Formula & Space group & System & Method & Vacuum work function [eV] \\
\hline
Pt3NiSi4 & P21/m & (010) surface, 8.8 Å film & r2SCAN+rVV10 & 5.03 \\
SnSi4C3Ge2 & P3m1, no. 156 & (11-20) surface, 6.9 Å thick & PBEsol & 4.34 \\
ordered W0.5Mo0.5 & Cmmm, no. 65 & (010) surface, 11.2 Å thick & PBE & 4.60 \\
MnP & - & (001) film, about 9 Å thick, with Sb for the outermost P & PBE & 4.76 \\